Within HSE06 ΔSCF on r2SCAN geometries, a Ga atom (neighbours O at 1.84, 1.90, 1.96 and 1.96 Å; H at 1.70 Å; nearest metal Ga at 3.20 Å; 1.7 Å from the defect) at interstitial H (charge -1; as H on metal; nearest metals Ga at 1.7 Å, Ga at 1.8 Å, Ga at 2.7 Å, Ga at 2.9 Å and Zn at 3.2 Å) in amorphous phase of In-Ga-Zn-O with 1:4:1 cation stoichiometry (remark: not checked against measurements; a learned potential made the glass; usually not the lowest form at this charge; without the cell's charged background, about 0.2 eV higher per unit of positive charge) is found to have a core-electron binding energy shift ΔCEBE of Ga 2p from the Ga mean in the defect-free film of -0.54 eV.

an interstitial N2 molecule in amorphous InGaZnO4 (cooled at 270 K/ps) (at a site beside a void where it rests at charge 0 as an N2 molecule, with N bonded to no metal, and N bonded to In at 2.52 Å, Fermi level at the conduction band minimum, against N2 gas) was studied in DD-PBE0 (remark: a learned potential made the glass; not checked against measurements; without dispersion; one site in one model), where its E_f (q = 0) equals 1.08 eV.

C on O's site with added H near the interface of amorphous Al2O3 on amorphous InGaZnO4 (0.1 Å into the amorphous InGaZnO4 from interface 2) was studied in HSE06 (remark: one site in one model; one charge is only metastable; the glass itself may hold the carrier; the passivant doesn't stay bonded at the defect; includes a wider rearrangement of the stack; an unsure charge correction; its depth differs with its charge; this method missed its lab check), where its (+5/+4) charge transition level above the VBM of amorphous InGaZnO₄ equals 3.36 eV.

An O atom (bonded to 2 Ga and 1 Zn at 1.82 to 1.95 Å) in amorphous phase of In-Ga-Zn-O with 1:3:2 cation stoichiometry (melt-quench model no. 8, without defects) was studied in HSE06 on r2SCAN geometries (remark: such values missed their lab check; a learned potential made the glass), where its ¹⁷O quadrupole coupling constant (C_Q) equals 4.75 MHz.

Within r²SCAN, tantalum trialuminide (I4/mmm) (D0₂₂, strain along the (001) normal only, in-plane cell frozen) (remark: past the first instability in r2SCAN) is found to have a smallest Christoffel matrix eigenvalue ρv² over all directions at 18% tensile strain of 26.6 GPa and a smallest Christoffel matrix eigenvalue ρv² over all directions at 21% tensile strain of 3.5 GPa.

The recoil ejection of O from the surface of 2×1 reconstructed Si₀.₅Ge₀.₅(100) surface, each dimer atom bearing one H, with O added at a density of 6.5 per square nanometre (1.22 nm² slab at 0 K, O launched along the outward normal from 1.21 Å below the top atom, 2 bonds to substrate Si) was studied in HSE06 on r2SCAN geometries (remark: not checked against measurements), where its unrelaxed removal energy of neutral O (all atoms fixed) equals 8.84 eV.

Tungsten substituting for hafnium next to a vacancy on the oxygen sublattice in HZO (Pc) (polar orthorhombic phase, Hf and Zr in alternate (001) planes, charge -2, on the O site with 2 Zr at 2.04 to 2.16 Å and 1 Hf at 2.13 Å, atom: W with 5 O at 2.04 to 2.36 Å and 1 Zr at 2.70 Å, part of the defect) was studied in r²SCAN, where its ground-state q_Bader(W) equals 0.98 e.

One N2 molecule in a-TiO₂ (lowest-energy site in one cell, centered 2.51 Å from the nearest atom of the pristine glass, shortest contact N–O 2.66 Å) was studied in r2SCAN on r2SCAN+rVV10 geometries (remark: not checked against measurements; a learned potential made the glass), where its E_sol (vs. free gas, < 0 if bound) equals 0.68 eV.

Within HSE06, carbon substituting for oxygen next to lutetium substituting for hafnium in monoclinic hafnium oxide (P2₁/c) (ground-state structure at each charge state q) (remark: not checked against measurements) is found to have a defect relaxation volume in charge state +3 at EF = E_VBM of 9.5 Å³, a relaxation volume of the defect with charge +3, electron chemical potential at the CBM of 9.7 Å³, a dE_f/dε_∥ ((001) biaxial strain, tension positive, charge state +3, EF = E_VBM) of -153 meV/% and a dE_f/dε (uniaxial stress ∥ [100], tensile ε > 0, q = +3, EF = E_VBM) of 11 meV/%.

The band of the N-C stretch of CH3 bonded to N (mixed with the N-C stretch of CH2 bonded to C and N; C-C stretch of CH3 bonded to C; the highest in wavenumber of 3 such; one mode per cell) at the reacting site after the step N-H* + Hf(NEtMe)4 → N-Hf(NEtMe)3* + HNEtMe on AlN(101̄0) with NH₂ and H coadsorbed one per site on all first-layer Al and N atoms respectively (supercell cross-section 0.9 nm²) was studied in r2SCAN+rVV10 (remark: not checked against measurements; noisy force constants; the product may have lower forms), where its out-of-plane IR intensity per cell equals 0.9 km/mol.

Within transition-state theory on r2SCAN+rVV10, the reaction O-Sn(tBu)(NMe2)2* + H2O → O-Sn(tBu)(NMe2)(OH)* + HNMe2 (co-reactant's ligand exchange; following O-H* + Sn(tBu)(NMe2)3 → O-Sn(tBu)(NMe2)2* + HNMe2; the grafted Sn is bonded to one O of the surface) on hydroxylated bixbyite In2O3(111), with 3.4 bridging OH per nm² (1.78 nm² cell) (remark: this method missed its lab check on barriers; a higher saddle may lie on the way) is found to have a log10 k_ads→TS (k in s⁻¹) at 300 °C of 3.3 and a log10 k_ads→TS (k in s⁻¹) at 400 °C of 4.6.

Within TASK on r2SCAN+rVV10 geometries, 2H-phase WSe₂ (P63/mmc) with 4.17% Os-for-W substitution (dopant concentration 6.7×10²⁰ cm⁻³) (bulk layered, fixed cell of the undoped crystal (r2SCAN+rVV10), periodic neutral dopants, C2v site, SOC excluded) (remark: not checked against measurements) is found to have a calculated first moment of the lowest in-gap impurity band above the VBM of 0.57 eV, a calculated EIB,bottom − EV for the lowest impurity band in the gap of 0.44 eV, a calculated top of the lowest impurity band in the gap above the valence band edge of 0.64 eV, a filling of the first impurity band in the gap of 100 %, an Os-projected weight of the lowest gap impurity band of 23 % and a projection onto Os's neighbours of the lowest-lying in-gap impurity band of 11 %.

Within r2SCAN+rVV10 on rescaled rev-vdW-DF2 geometries, In substituted for one N atom 0.8 Å below the N-terminated ε-TaN(101̄1) surface (off-site relaxation of In) (remark: the same calculation in rev-vdW-DF2 missed its lab check on pure metals) is found to have a substitutional energy of In in place of N, referenced to gaseous InH₃ minus 3/2 H₂, with N returned to gaseous NH₃ minus 3/2 H₂ of -0.47 eV.

Within r²SCAN, silver substituting for gallium in zincblende gallium phosphide is found to have a Bader charge of the Ag atom in charge state 0 of 0.17 e and a Bader charge of the Ag atom in charge state -2 of 0.09 e.

(W, N) co-doped rutile TiO₂ with 1 W replacing Ti and 2 N replacing O in 16 formula units (minimum-energy configuration among those tried, full stress relaxation, space group 42, ideal-rutile a ≤ b) was studied in PBEsol (remark: not checked against measurements), where its lattice parameter a equals 4.609 Å, its b lattice parameter equals 4.609 Å, its cell length c equals 2.951 Å, its unit-cell volume per formula unit (V/Z) equals 31.35 Å³ and its maximum lattice angle deviation from 90° equals 0.2 degrees.

N on O's site next to N on O's site in monoclinic ZrO2 (P21/c) (charge -1, spin 1/2, on the O site with 4 Zr at a mean 2.21 Å and the O site with 4 Zr at a mean 2.21 Å, about Ci symmetry, nucleus: O with 3 Zr at 2.04 to 2.13 Å, 2.97 Å from the atom with the most spin, mean of 2 alike) was studied in r2SCAN on HSE06 geometries (remark: this charge is never the stable one), where its oxygen-17 quadrupole coupling constant (QCC) equals -0.47 MHz and its spin density integrated over the atom's Voronoi cell equals 0.007 electrons.